Q: What does r2SCAN+rVV10 give for a surface P atom (bonded to 3 In, and to F of the adsorbate; 0.4 Å below the adsorbate-free surface's top heavy atom) beside reacted XeF2 (split into Xe (with no bond to the surface), F (on P) and F (on In)) on clean (110) surface of InP (surface coverage 0.68 nm⁻²) (remark: other products may be lower)?
A: The shortest P-In bond distance is 2.56 Å, the longest P–In bond length is 2.64 Å and the P–F bond length to the adsorbate is 1.62 Å.